HSE06 predicts that the (101) facet of cassiterite (stannic oxide) (film 10.7 angstroms in thickness) has an E_surf of 1.62 J m⁻².
SCAN+rVV10 gives a PbSn2Te3(010) slab (Immm) (film 6.3 angstroms in thickness) (remark: doubtful: it includes the strain energy of another functional's geometry) an E_surf of 0.24 J m⁻².
HSE03 predicts that a Mo6Ta5Zr(001) slab (Immm) (film 6.8 angstroms in thickness) (remark: doubtful: it includes the strain energy of another functional's geometry) has an E_surf of 3.01 J m⁻².
PET-MAD-S 1.6 (machine-learned potential) predicts that a MoRu6(001) slab (C2/m) (film 11.9 angstroms in thickness) has an E_surf of 3.03 J m⁻².